DFT results

Vacancy-mediated Y diffusion in nickel monosilicide (space group Pnma, orthorhombic) (at a Ni lattice site with a paired Ni vacancy, cell axes ordered b < a < c) was studied in DFT (r2SCAN), where its net atomic charge of Y from Bader analysis, lowest-energy state equals 1.60 e, its μ(Y) in the lowest-energy state equals 0.0 Bohr magnetons, its defect relaxation volume in the ground state equals 13.0 Å3, its minimum Y-Ni distance in the ground state equals 2.58 Å and its minimum Y-Si distance in the ground state equals 2.70 Å.
isolated Y atom on substrate-free 1H-NbS$_{2}$ single layer with a through-thickness S divacancy, one S atom missing from each face at the same lateral site (as adsorbed) was studied in rev-vdW-DF2, where its Bader partial charge of yttrium equals 1.53 e, its Hirshfeld-partitioned spin magnetization on Y equals 0.00 Bohr magnetons, its total magnetization equals 0 Bohr magnetons, its minimum Y–S distance equals 2.56 Å and its minimum Y–Nb distance equals 3.04 Å.